Simulation summary

| Crystal | Space group | Case | Theory | Remark | Result | lab value |
|---|---|---|---|---|---|---|
| trigonal Cd2SSe | P3m1 | neutral S_{i}, supercell size: 36 atoms | DFT-r2SCAN | - | calculated largest gap near EF 1.062 eV; calculated E_gap (HOMO-LUMO) 1.062 eV | - |
| trigonal Al2AsSb | P3m1 | - | PBEsol+D3(BJ) | - | calculated largest gap near EF 0.407 eV; calculated E_gap (HOMO-LUMO) 0.407 eV | - |
| titanite (calcium titanium silicate) | C2/c | neutral Ti_{Si}, supercell size: 32 atoms | DFT-PBE | - | calculated largest gap near EF 3.188 eV; calculated E_gap (HOMO-LUMO) 3.188 eV | - |
| rhombohedral TaLi7O6 | R3 | - | SCAN | - | calculated largest gap near EF 5.023 eV; calculated E_gap (HOMO-LUMO) 5.023 eV | - |
| cubic PtNa2H6 | Fm-3m | - | HSE06@PBE | - | calculated largest gap near EF 4.473 eV; calculated E_gap (HOMO-LUMO) 4.473 eV | - |
| triclinic Ga2InAl5P6As2 | P1 | - | HSE06@PBE | - | calculated largest gap near EF 2.237 eV; calculated E_gap (HOMO-LUMO) 2.237 eV | - |
| CaGa2P2 | P63/mmc | neutral H interstitial, 30-atom cell | HSE06+D3(BJ) | - | calculated largest gap near EF 0.673 eV; calculated E_gap (HOMO-LUMO) 0.000 eV; max. atomic spin moment ms 0.072 μ_B | - |
| triclinic Al5GaP6 | P1 | neutral Ga_{Al} (site 3 of 5), supercell size: 48 atoms | DFT-r2SCAN | - | calculated largest gap near EF 1.915 eV; calculated E_gap (HOMO-LUMO) 1.915 eV | - |
| triclinic Al7GaN6P2 | P1 | neutral Al_{i}, supercell size: 32 atoms | vdW-DF-C09 | - | calculated largest gap near EF 0.288 eV; calculated E_gap (HOMO-LUMO) 0.000 eV | - |
| rhombohedral In2SeS | R3m | Cl_{Se}, doped with 25% chlorine | PBE+D3(BJ) | - | calculated largest gap near EF 0.478 eV; calculated E_gap (HOMO-LUMO) 0.000 eV | - |
| monoclinic TiSiO4 (titanium orthosilicate) | C2 | F_{O} (site 4 of 5), doped with 4.17% fluorine | DFT-PBE | - | calculated largest gap near EF 3.830 eV; calculated E_gap (HOMO-LUMO) 0.000 eV | - |
| monoclinic Si2CO6 | C2 | neutral H_{i}, supercell size: 36 atoms | HSE06@PBE | doubtful | calculated largest gap near EF 3.658 eV | - |
| monoclinic Zn5Mg3O8 | Cm | neutral Mg_{Zn} (site 1 of 4), supercell size: 32 atoms | DFT-HSE06 | - | calculated largest gap near EF 3.507 eV; calculated E_gap (HOMO-LUMO) 3.507 eV | - |
| rhombohedral RbCs3Br2I2 | R-3m | neutral V_{Br}, supercell size: 32 atoms | PBE0 | - | calculated largest gap near EF 3.901 eV; calculated E_gap (HOMO-LUMO) 1.105 eV; net magnetic moment of the simulation cell (spin only) 1 μ_B; max. atomic spin moment ms 0.018 μ_B | - |
| trigonal Ga3InSe3S | P3m1 | Si_{In}, site fraction 1/4 | DFT (LDA) | - | calculated largest gap near EF 0.585 eV; calculated E_gap (HOMO-LUMO) 0.000 eV | - |
| LiBaP | P31m | C substituting for P (next to 3 Ba and 6 Li), 1 in 9 | r2SCAN+rVV10 | doubtful | calculated largest gap near EF 0.570 eV | - |
| tetragonal Zn3HgS4 | P-4m2 | Bi_{S} (next to 4 Zn), ε_biaxial = +1.2%, strain plane (001) in the ordered-cell basis, doping level 1/16 | DFT-r2SCAN | - | calculated largest gap near EF 0.443 eV; calculated E_gap (HOMO-LUMO) 0.000 eV | - |
| monoclinic AlGaN2 | Cm | - | HSE06@PBE | - | calculated largest gap near EF 4.042 eV; calculated E_gap (HOMO-LUMO) 4.042 eV | - |
| trigonal HgO (mercuric oxide) | P3221 | -0.75% biaxial strain in the (0001) plane | HSE06@PBE | - | calculated largest gap near EF 2.190 eV; calculated E_gap (HOMO-LUMO) 2.190 eV | unstrained HgO (montroydite, Pnma): band gap = 1.9 eV |
| trigonal SnHfS2Se2 | P3m1 | neutral V_{S} (next to 3 Hf), supercell size: 24 atoms | PBE+D3(BJ) | doubtful: the moment doesn't fit the electron count, so bands are partly filled on this k-mesh | calculated largest gap near EF 0.371 eV; calculated E_gap (HOMO-LUMO) 0.000 eV | - |
| monoclinic Si7Ge | Cm | neutral V_{Ge}, supercell size: 32 atoms | GFN1-xTB (tight binding) | doubtful: the cell, or its vacuum, may be too small for this result | calculated largest gap near EF 0.297 eV; calculated E_gap (HOMO-LUMO) 0.297 eV | - |
| CdTe (cadmium telluride) | - | Li_{Cd}, site fraction 1/16 | rev-vdW-DF2 | - | calculated largest gap near EF 0.737 eV; calculated E_gap (HOMO-LUMO) 0.000 eV | undoped CdTe (zinc blende, F-43m): band gap = 1.5 eV |
| pyrite-type HAlO2 | - | P_{O}, site fraction 1/16 | HSE06+D3(BJ) | - | calculated largest gap near EF 2.253 eV; calculated E_gap (HOMO-LUMO) 2.200 eV; net magnetic moment of the simulation cell (spin only) 1 μ_B; max. atomic spin moment ms 0.185 μ_B | - |
| hexagonal TiSiC2 | P63mc | Sc_{Ti}, site fraction 1/8 | HSE03 | - | calculated largest gap near EF 1.434 eV; calculated E_gap (HOMO-LUMO) 0.000 eV; net magnetic moment of the simulation cell (spin only) 1 μ_B; max. atomic spin moment ms 0.129 μ_B | - |
| Na3TaS4 | P-43m | neutral S vacancy, 32-atom cell | DFT-HSE06 | doubtful | calculated largest gap near EF 2.307 eV | - |
| rhombohedral BaTiO3 | R3m | neutral Ti interstitial, 35-atom cell | HSEsol | - | calculated largest gap near EF 1.934 eV; calculated E_gap (HOMO-LUMO) 0.000 eV; net magnetic moment of the simulation cell (spin only) 2 μ_B; max. atomic spin moment ms 0.750 μ_B | undoped BaTiO3 (perovskite, P4mm): band gap = 3.3 eV (approximate) |
| tetragonal GeSi2N4 | I-42d | - | GFN1-xTB (tight binding) | - | calculated largest gap near EF 3.538 eV; calculated E_gap (HOMO-LUMO) 3.538 eV | - |
| AlInO3 | R3c | neutral O vacancy, 40-atom cell | DFT (LDA) | - | calculated largest gap near EF 1.615 eV; calculated E_gap (HOMO-LUMO) 1.615 eV | - |
| trigonal SnHfSSe3 | P3m1 | Cl_{S}, site fraction 1/4 | r2SCAN+rVV10 | - | calculated largest gap near EF 0.451 eV; calculated E_gap (HOMO-LUMO) 0.000 eV | - |
| chalcopyrite InGaP2 | I-42d | Al substituting for Ga, 1 in 8 | HSE06@PBE | - | calculated largest gap near EF 2.013 eV; calculated E_gap (HOMO-LUMO) 2.013 eV | undoped In0.5Ga0.5P (alloy): band gap = 1.99 eV (13 K, direct) |
| K5Cl4I | C2/m | neutral Cl vacancy (site 2 of 2), 30-atom cell | HSE06@PBE | - | calculated largest gap near EF 2.937 eV; calculated E_gap (HOMO-LUMO) 0.527 eV; max. atomic spin moment ms 0.007 μ_B | - |
| trigonal CsAlMo2O8 (cesium aluminum molybdate) | P-3m1 | neutral V_{O} (4-fold site), supercell size: 36 atoms | DFT-PBEsol | - | calculated largest gap near EF 2.614 eV; calculated E_gap (HOMO-LUMO) 1.247 eV | - |